Calculated properties

amorphous-phase InGaZnO4, O atom (of a hydroxyl; neighbours Zn at 2.02 Å (which has 5 O), Zn at 2.06 Å (5 O), In at 2.22 Å (6 O); H at 0.973 Å; 0.97 Å from the defect) at interstitial H (charge -1; as a hydroxyl; nearest metals Zn at 2.4 Å, Zn at 2.5 Å, Ga at 2.5 Å, Ga at 2.5 Å and In at 2.8 Å) by r2SCAN ΔSCF (remark: a learned potential made the glass; metals trap two of the electrons, and in HSE06 such forms are almost never as stable as charge +1; without the cell's charged background, about 0.2 eV higher per unit of positive charge) → core-level O 1s binding-energy shift (relative to its element's mean in the defect-free film) 1.03 eV